| Crystal | Symmetry | Theory | N(E) within ~0.2 eV of EF [states/eV per atom] |
|---|---|---|---|
| Ru4WTa5 | P4/mmm | HSEsol | 0.721 |